First-principles data

compound & space group & system & functional & result \\
\hline
ScTe2 & Immm & - & r2SCAN+rVV10 & G-modulus 28 GPa; E 73 GPa \\
HfTa$_{3}$C$_{2}$ & P$\bar{3}$m1 & - & DFT-r2SCAN & root-mean-square band velocity at E$_{F}$ 3.67 10⁵ m/s; plasma frequency along the a axis 2.82 eV; b-axis plasma frequency 2.82 eV; ω$_{p}$,c 3.37 eV \\
ordered CuIn$_{0.5}$Ga$_{0.5}$Se$_{2}$ & I$\bar{4}$2m & temperature: 300 & Boltzmann equation in the hybrid HSE06 & average lattice thermal conductivity at 300 K from the Boltzmann transport equation (HSE06) 6.33 W/(m·K); lattice thermal conductivity along the least conductive direction at 300 K (BTE, HSE06) 5.46 W/(m·K); ratio of κ$_{L}$ along the most conductive direction to that along the least conductive at 300 K (Boltzmann transport, HSE06) 1.24; HSE06 mean relative line width of the phonon modes at 300 K from the Peierls-Boltzmann equation 2.68 %; relative coherence contribution to the lattice thermal conductivity at 300 K (BTE, HSE06) 2.02 % \\
HfGaGe & Cmcm & (131)-oriented surface & DFT-r2SCAN & work function Φ 4.04 eV \\